Calculated properties

[r²SCAN-D4//ωB97X-D3(BJ)] bond scission in a free As(OH) molecule yielding As and OH (remark: not checked against measurements): BDE(0 K) = 3.25 eV
[ωB97M-V//ωB97X-D3(BJ)] the gas-phase dissociation SiPhCl2 → SiCl2 + Ph (remark: not checked against measurements): BDE(0 K) = 2.33 eV
[ωB97M-V//ωB97X-D3(BJ)] dissociation of IrO2F into IrO2 and F in the gas phase (remark: not checked against measurements): BDE(0 K) = 3.95 eV
[PBE0-D3(BJ)//ωB97X-D3(BJ)] gas-phase dissociation SiMe3I → SiMe2I + CH3 (remark: not checked against measurements): BDE(0 K) = 3.73 eV
[ωB97M-V//ωB97X-D3(BJ)] gas-phase dissociation ZrMeCl3 → ZrCl3 + CH3 (remark: not checked against measurements): BDE(0 K) = 3.00 eV
[r²SCAN-D4//ωB97X-D3(BJ)] dissociation of SiCl3(O2CH) into SiCl2(O2CH) and Cl in the gas phase (remark: not checked against measurements): BDE(0 K) = 4.62 eV
[B2GP-PLYP-D3(BJ)//ωB97X-D3(BJ)] gas-phase dissociation GeH2(OMe)2 → GeH2(OMe) + OCH3 (remark: not checked against measurements): BDE(0 K) = 3.93 eV
[B2GP-PLYP-D3(BJ)//ωB97X-D3(BJ)] the gas-phase dissociation GeCl3 → GeCl2 + Cl (remark: not checked against measurements): BDE(0 K) = 1.91 eV
[r²SCAN-D4//ωB97X-D3(BJ)] dissociation of CF3CN into CF2CN and F in the gas phase, parent molecule: trifluoroacetonitrile (remark: not checked against measurements): BDE(0 K) = 4.78 eV
[r²SCAN-D4//ωB97X-D3(BJ)] gas-phase dissociation IrMe(CO) → Ir(CO) + CH3 (remark: not checked against measurements): BDE(0 K) = 2.36 eV
[B2GP-PLYP-D3(BJ)//ωB97X-D3(BJ)] the gas-phase dissociation LaH3 → LaH2 + H (remark: not checked against measurements): BDE(0 K) = 2.79 eV
[PBE0-D3(BJ)//ωB97X-D3(BJ)] gas-phase dissociation GeMe3(iPr) → GeMe2(iPr) + CH3 (remark: not checked against measurements): BDE(0 K) = 3.34 eV
[ωB97M-V//ωB97X-D3(BJ)] the gas-phase dissociation Co(CO)(NO)(PH3) → Co(NO)(PH3) + CO (remark: not checked against measurements; unsure, as CCSD(T) disagrees; spin-contaminated): BDE(0 K) = 1.33 eV
[r²SCAN-D4//ωB97X-D3(BJ)] the gas-phase dissociation Sn(OH)(acac) → Sn(OH) + acac, acac: acetylacetonato (remark: not checked against measurements): BDE(0 K) = 3.89 eV
[ωB97M-V//ωB97X-D3(BJ)] gas-phase dissociation Cu(OH)(Me-amd) → Cu(OH) + Me-amd, Me-amd: N,N'-dimethylacetamidinato (remark: not checked against measurements): BDE(0 K) = 2.66 eV
[CCSD(T)//ωB97X-D3(BJ)] gas-phase dissociation SH(NEt2) → S(NEt2) + H (remark: not checked against measurements): BDE(0 K) = 2.92 eV
[PBE0-D3(BJ)//ωB97X-D3(BJ)] gas-phase dissociation Hf(MeCp)2Me → Hf(MeCp)Me + MeCp (remark: not checked against measurements): BDE(0 K) = 4.67 eV
[ωB97M-V//ωB97X-D3(BJ)] gas-phase dissociation TeHMe → TeMe + H (remark: not checked against measurements): BDE(0 K) = 2.65 eV
[PBE0-D3(BJ)//ωB97X-D3(BJ)] dissociation of MoCl(CO)5 into Mo(CO)5 and Cl in the gas phase (remark: not checked against measurements): BDE(0 K) = 2.57 eV
[PBE0-D3(BJ)//ωB97X-D3(BJ)] the gas-phase dissociation InMe(NEt2) → InMe + NEt2 (remark: not checked against measurements): BDE(0 K) = 1.01 eV
[CCSD(T)//ωB97X-D3(BJ)] dissociation of C2H5 into CH3CH and H in the gas phase, parent molecule: ethyl radical (remark: not checked against measurements; a ground state's spin is unsure): BDE(0 K) = 4.57 eV
[PBE0-D3(BJ)//ωB97X-D3(BJ)] gas-phase dissociation GeH2(SMe2) → GeH2 + Me2S (remark: not checked against measurements): BDE(0 K) = 1.10 eV
[r²SCAN-D4//ωB97X-D3(BJ)] gas-phase dissociation In(MeCp)Me2 → InMe2 + MeCp (remark: not checked against measurements): BDE(0 K) = 2.33 eV
[r²SCAN-D4//ωB97X-D3(BJ)] the gas-phase dissociation PMe2(NHtBu) → PMe2 + NHtBu (remark: not checked against measurements): BDE(0 K) = 2.92 eV